Calculated properties

We ran r2SCAN on RuSi (space group Pm$\bar{3}$m, #221) (in tension along [110], other stresses relaxed) (remark: past the first instability in r2SCAN) and found that its Cauchy stress at 22.5% tensile strain is 32.5 GPa, its Cauchy stress at 25% tensile strain is 32.4 GPa, its Cauchy stress at 27.5% tensile strain is 31.9 GPa and its Cauchy stress at 30% tensile strain is 31.2 GPa. When Al$_{2}$Au (space group Fm$\bar{3}$m, #225) (fluorite-type structure, in tension along [100], other stresses relaxed) is calculated with r2SCAN (remark: past the first instability in r2SCAN), the Cauchy stress at 17.5% tensile strain is 12.7 GPa, the Cauchy stress at 20% tensile strain is 14.6 GPa, the Cauchy stress at 22.5% tensile strain is 16.3 GPa, the Cauchy stress at 25% tensile strain is 17.7 GPa, the Cauchy stress at 27.5% tensile strain is 18.9 GPa and the Cauchy stress at 30% tensile strain is 20.0 GPa. We ran r2SCAN on Ta (space group Im$\bar{3}$m, #229) (in uniaxial strain normal to (110), lateral lattice held) (remark: past the first instability in r2SCAN) and found that its Cauchy stress at 27% tensile strain is 35.8 GPa, its Cauchy stress at 30% tensile strain is 36.3 GPa, its Cauchy stress at 33% tensile strain is 36.4 GPa, its Cauchy stress at 36% tensile strain is 36.1 GPa and its Cauchy stress at 39% tensile strain is 35.5 GPa. When InSb (space group F$\bar{4}$3m, #216) (in tension along [100], other stresses relaxed) is calculated with PBEsol, the Cauchy stress at 1% tensile strain is 0.38 GPa, the Cauchy stress at 2.5% tensile strain is 0.99 GPa, the Cauchy stress at 5% tensile strain is 2.05 GPa, the Cauchy stress at 7.5% tensile strain is 3.16 GPa, the Cauchy stress at 10% tensile strain is 4.25 GPa and the Cauchy stress at 12.5% tensile strain is 5.32 GPa. We ran RPBE on an ordered alloy with As on 1 of 32 Si sites in Si (space group Fd$\bar{3}$m, #227) (neutral Si31As cell of symmetry I-43m, in tension along [111], other stresses relaxed) and found that its Cauchy stress at 1% tensile strain is 1.40 GPa, its Cauchy stress at 2.5% tensile strain is 3.58 GPa, its Cauchy stress at 5% tensile strain is 7.24 GPa, its Cauchy stress at 7.5% tensile strain is 10.6 GPa, its Cauchy stress at 10% tensile strain is 13.2 GPa and its Cauchy stress at 12.5% tensile strain is 15.0 GPa. We ran PBEsol on MgO (space group Fm$\bar{3}$m, #225) (in tension along [110], other stresses relaxed) (remark: past the first instability in r2SCAN) and found that its Cauchy stress at 17.5% tensile strain is 29.8 GPa, its Cauchy stress at 20% tensile strain is 31.1 GPa, its Cauchy stress at 22.5% tensile strain is 32.0 GPa, its Cauchy stress at 25% tensile strain is 32.5 GPa, its Cauchy stress at 27.5% tensile strain is 32.6 GPa and its Cauchy stress at 30% tensile strain is 32.4 GPa. When Cu (space group Fm$\bar{3}$m, #225) (in tension along [111], other stresses relaxed) is calculated with RPBE, the Cauchy stress at 1% tensile strain is 1.73 GPa, the Cauchy stress at 2.5% tensile strain is 4.23 GPa, the Cauchy stress at 5% tensile strain is 7.95 GPa, the Cauchy stress at 7.5% tensile strain is 11.1 GPa and the Cauchy stress at 10% tensile strain is 13.6 GPa. When Al (space group Fm$\bar{3}$m, #225) (under a constant hydrostatic pressure of 8 GPa, in tension along [111], other stresses relaxed, stress and strain counted from the hydrostatic state) is calculated with r2SCAN, the Cauchy stress at 1% tensile strain is 1.72 GPa, the Cauchy stress at 2.5% tensile strain is 4.08 GPa, the Cauchy stress at 5% tensile strain is 7.53 GPa, the Cauchy stress at 7.5% tensile strain is 10.5 GPa, the Cauchy stress at 10% tensile strain is 13.0 GPa and the Cauchy stress at 12.5% tensile strain is 15.1 GPa. We ran RPBE on NbLiO$_{3}$ (space group R3c, #161) (LiNbO3-type structure, in tension along [10-11], other stresses relaxed) and found that its Cauchy stress at 1% tensile strain is 1.02 GPa, its Cauchy stress at 2.5% tensile strain is 2.41 GPa, its Cauchy stress at 5% tensile strain is 4.36 GPa and its Cauchy stress at 6.2% tensile strain is 4.81 GPa. When Ir (space group Fm$\bar{3}$m, #225) (in tension along [110], other stresses relaxed) is calculated with PBEsol, the Cauchy stress at 1% tensile strain is 5.93 GPa, the Cauchy stress at 2.5% tensile strain is 13.6 GPa, the Cauchy stress at 5% tensile strain is 23.4 GPa and the Cauchy stress at 7.5% tensile strain is 29.5 GPa. When TiN (space group Fm$\bar{3}$m, #225) (under a constant hydrostatic tension of 2 GPa, in tension along [100], other stresses relaxed, stress and strain counted from the hydrostatic state) is calculated with PBEsol (remark: past the first instability in r2SCAN), the Cauchy stress at 10% tensile strain is 32.3 GPa, the Cauchy stress at 12.5% tensile strain is 33.9 GPa, the Cauchy stress at 15% tensile strain is 33.9 GPa and the Cauchy stress at 17.5% tensile strain is 32.9 GPa. When Al$_{3}$Pd$_{2}$ (space group P$\bar{3}$m1, #164) (D513 structure, in tension along [0001], other stresses relaxed) is calculated with PBEsol, the Cauchy stress at 15% tensile strain is 15.7 GPa, the Cauchy stress at 17.5% tensile strain is 16.0 GPa, the Cauchy stress at 20% tensile strain is 15.9 GPa and the Cauchy stress at 22.5% tensile strain is 15.0 GPa.